Computed values

- PbSrF₆ [R-3, no. 148], shear strain of +6.75% between the [1-100] and [11-20] directions: GGA-PBEsol (remark: without LO-TO splitting) highest phonon wavenumber at q = 0 (without LO–TO splitting) 536 cm^-1